Calculated properties

La2Bi in I4/mmm, no. 139; HSE06; DOS within ~0.2 eV of E_F 1.089 states/eV per atom
ordered Ta0.5Nb0.5W in Fm-3m, no. 225; PBEsol; ΔH_f -0.1 eV atom⁻¹
ordered Ta0.5Nb2.5Fe in I4/mmm, no. 139; MS-PBEl; volume per atom 16 Å^3/atom
Zr3Hf2NbN6 in P3m1; PBEsol (remark: without LO-TO splitting); highest optical phonon frequency at Γ 540 cm⁻¹
Zn6Se2TeS3 in P1, no. 1; SevenNet-0+D3(BJ) (machine-learned potential); volume per atom 22 Å^3/atom
TaNb6VSe4 in I4mm, no. 107; r2SCAN+D3(BJ); volume per atom 18 Å^3/atom
TiPtCoAl in F-43m, no. 216; HSE06 (remark: not the ground state); calculated E_g 0.0 eV
Ga3Sb3Te4Se2 in P-1, no. 2, on the lattice of Ga3Bi3Te4Se2; r²SCAN; min. optical phonon freq. at Γ (imag. as negative) -71.08 cm⁻¹
Si5C3SnGe in Cm, no. 8; SevenNet-l3i5 (machine-learned potential); Debye temperature from elastic constants 462.7 K
cubic tantalum carbide, +4.5% uniaxial strain along [110], other dimensions held; HSEsol; DOS within ~0.2 eV of E_F 0.261 states/eV per atom; average Fermi velocity 11.43 10⁵ m/s; E_strained − E_unstrained 41.86 meV per atom; σ (uniaxial, tension positive) 26.37 GPa
TlInPbBr2I2 in Cm; HSE06; ΔH_f -0.8 eV atom⁻¹
K3LuNb2O8 in P-3m1, no. 164; r2SCAN+D3(BJ)-ATM (remark: without LO-TO splitting); highest optical phonon frequency at Γ 902 cm⁻¹
Pb2IrRhN2 in Pmmm; vdW-DF; volume per atom 20 Å^3/atom
Lu2Zr2O7 in C2/m; optB86b-vdW (remark: doubtful: it includes the strain energy of another functional's geometry); ΔH_f -3.6 eV atom⁻¹
TaZrC2 in P-6, no. 174; SOGGA; DOS within ~0.4 eV of E_F 0.629 states/eV per atom
Mn2Al in I4/mcm, no. 140; PBEsol (remark: not the ground state; doubtful); volume per atom 12 Å^3/atom
Ti2RhPtGa2 in P-6m2, no. 187; PBEsol; C33 240.2 GPa; C44 25.78 GPa; direction-averaged ω_p 4.811 eV; ħω_p,ab 3.789 eV; ω_p ∥ c 6.381 eV; orientationally averaged ρλ figure of merit 10.48 10⁻¹⁶ Ω m²
zinc peroxide in Pa-3, no. 205, +1% biaxial strain in the (110) plane; PET-OMat-S+D3(BJ) (machine-learned potential); E_strained − E_unstrained 1.378 meV per atom; half-trace of the in-plane stress tensor (compression negative) 2.258 GPa
ZnGe3O4 in Pmm2, no. 25; MS-PBEl (remark: doubtful: it includes the strain energy of another functional's geometry); ΔH_f -0.9 eV atom⁻¹
MoAl3 in P63/mmc, on the lattice of TiAl3; r²SCAN; mean nearest-neighbour (NN) spacing 2.765 Å; average distance from the Mo site to its 12 nearest neighbors 2.806 Å
Zn7S3SeTe3 in R3m, no. 160; r²SCAN; volume per atom 24 Å^3/atom
Ba3CoN2O in P4/mmm, no. 123; HSE06; volume per atom 22 Å^3/atom
NbW3Ti2C3 in P3m1, no. 156; PET-MAD-S 1.6 (machine-learned potential); volume per atom 13 Å^3/atom
Au2AgIn in I4/mmm; r²SCAN; ΔH_f -0.1 eV atom⁻¹
Zr2TiPt3GeSi2 in Imm2; r²SCAN; min. optical phonon freq. at Γ (imag. as negative) 95.47 cm⁻¹; direction-averaged optical dielectric constant 15.80; mean long-wavelength refractive index 3.975
MnB in Cmcm; LDA; DOS within ~0.2 eV of E_F 0.529 states/eV per atom; average Fermi velocity 2.977 10⁵ m/s; spin polarisation in the vicinity of the Fermi level 13.20 %; maximum local spin moment 1.804 μ_B
TaMoAsP in Imm2, no. 44, on the lattice of TaNbAsP; LDA; DOS within ~0.2 eV of E_F 0.402 states/eV per atom; average Fermi velocity 4.591 10⁵ m/s
Al2Ge in P-3m1, no. 164; rVV10; volume per atom 20 Å^3/atom
ordered In0.8Al0.2P0.2As0.8 in Imm2, no. 44; r²SCAN; calculated minimum direct energy gap 0.599 eV
Zn4Ag4Ge in I4/mmm, no. 139; HISS; DOS within ~0.2 eV of E_F 0.233 states/eV per atom
NbPt2 in I4/mmm, no. 139; PET-OMat-S (machine-learned potential) (remark: without LO-TO splitting); highest optical phonon frequency at Γ 167 cm⁻¹
Ag4Al3 in Immm, -2% biaxial strain in the (001) plane; PET-MAD-S 1.6 (machine-learned potential); E_strained − E_unstrained 4.395 meV per atom; half-trace of the in-plane stress tensor (compression negative) -2.133 GPa